cubic ZnNi$_{3}$ (space group Pm$\bar{3}$m, no. 221) by SCAN => density of states N(E) averaged over approximately E$_{F}$ ± 0.4 eV 0.795 states/eV per atom, spin polarisation near the Fermi level -53.13 %, highest spin magnetic moment among all atomic sites 0.512 μ_B
monoclinic Ga$_{3}$InSe$_{4}$ (space group Cm, no. 8) by r2SCAN+D3(BJ) => avg. interlayer spacing 8.154 Å
Al2AsSb (space group R3m) by SevenNet-0 (machine-learned potential) => formation energy from the elements -0.3 eV atom⁻¹
tetragonal Rb$_{2}$FBr (space group P4/mbm, no. 127) by GGA-PBEsol (remark: doubtful: it includes the strain energy of another functional's geometry) => formation energy from the elements -2.2 eV atom⁻¹
cubic TlNaGeF$_{6}$ (space group F$\bar{4}$3m, no. 216) by GGA-PBEsol (remark: without LO-TO splitting) => top zone-centre optical mode 609 1/cm
rhombohedral CdCl$_{2}$ (cadmium(II) chloride) (space group R$\bar{3}$m, no. 166), nanosheet, 2L by DFT-LDA => m$_{e}$* 0.38 m0
BiSbS2Br2 (space group Pmn21) by PBE+D3(BJ) => average distance between Bi and its 5 nearest neighbours 2.824 Å
orthorhombic NbTl$_{3}$S$_{2}$Se$_{2}$ (space group Fmm2, no. 42), neutral vacancy on the sulfur sublattice, 32-atom cell, μ$_{i}$ = μ$_{i}$(pure element) by GGA-PBEsol (remark: doubtful: it includes the strain energy of another functional's geometry) => defect formation energy 4.0 eV
KBiS2 (space group R-3m), neutral Ar interstitial, 28-atom cell, from the pure elements by r2SCAN+rVV10 (remark: doubtful: it includes the strain energy of another functional's geometry) => defect formation energy 2.1 eV
corundum-type indium sulphide, (0001) face, slab thickness = 11.7 Å by GGA-PBEsol => computed bandgap energy 0.8 eV [experimental value: bulk In2S3 (β, I41/amd): band gap 2.0 eV]
Al$_{6}$TeSe$_{3}$S$_{2}$, nanosheet by GGA-PBEsol (remark: doubtful) => ionization energy 5.9 eV
orthorhombic ZrTiO$_{4}$ (zirconium titanate) (space group Pmn2$_{1}$, no. 31) by SevenNet-0 (machine-learned potential) => volume 20 A^3/atom
orthorhombic MoTi (space group Cmmm, no. 65), (010) face, slab thickness = 11.7 Å by GGA-PBE => mean distance to the closest neighbouring atom 2.678 Å, slab thickness d between the centres of the outermost atoms 9.329 Å, minimum interatomic distance 2.674 Å
LiAl (lithium aluminide), (110)-oriented film, about 11 Å thick, with silver in place of the outermost lithium by GGA-PBE => E$_{vac}$ − E$_{F}$ 4.5 eV
trigonal PtSnSe$_{4}$ (space group P$\bar{3}$m1, no. 164), substitutional gallium on the tin site, substituted fraction x = 1/4 by rVV10 => density of states N(E) averaged over approximately E$_{F}$ ± 0.4 eV 0.223 states/eV per atom
B2 ZrOs, neutral vacancy on the osmium sublattice, periodic cell with 32 atoms by GGA-PBE => density of states N(E) averaged over approximately E$_{F}$ ± 0.4 eV 0.303 states/eV per atom
tetragonal HfCo$_{2}$Si$_{2}$ (space group I4/mmm, no. 139), (100) face, slab thickness = 5.5 Å by GGA-PBE => E$_{vac}$ − E$_{F}$ 4.5 eV
Lu4IrCuZn2 (space group R-3m) by SevenNet-l3i5 (machine-learned potential) => formation energy from the elements -0.5 eV atom⁻¹
B1 silver(I) chloride, (001) face, slab thickness = 14.0 Å by GGA-PBE => ionization energy 5.5 eV [experimental value: AgCl (Fm-3m): ionisation energy 6 eV (photoemission threshold)]
orthorhombic AlSc$_{2}$YN$_{4}$ (space group Pmm2, no. 25) by PET-OMat-S (machine-learned potential) => volume 12 A^3/atom
monoclinic Ga$_{4}$InPSb$_{4}$ (space group Cm, no. 8), (010) face, slab thickness = 4.3 Å by PBEsol+D3(BJ) (remark: doubtful: it includes the strain energy of another functional's geometry) => surface energy σ 0.7 J/m2
Si6Sn3GeC2 (space group P3) by PET-MAD-S 1.6 (machine-learned potential) => VRH shear modulus G 59.21 GPa, Young's modulus (Voigt–Reuss–Hill average) 146.5 GPa, maximum zone-centre phonon frequency ω$_{max}$ of the modelled cell 751.2 1/cm, ΔE$_{mix}$ vs. P31m Si$_{2}$SnGe and P31m Si$_{2}$SnC -39.95 meV per atom, Hill-averaged Poisson ratio 0.237, longitudinal sound velocity v$_{l}$ (polycrystalline) 6.193 km/s
triclinic SbI$_{3}$Cl$_{5}$F$_{3}$ (space group P1, no. 1) by r2SCAN+D3(BJ)-ATM => formation energy from the elements -1.1 eV atom⁻¹
orthorhombic Hf$_{2}$SiGeO$_{8}$ (space group Fmm2, no. 42) by MACE-MPA-0 (machine-learned potential) => maximum zone-centre phonon frequency ω$_{max}$ of the modelled cell 1001 1/cm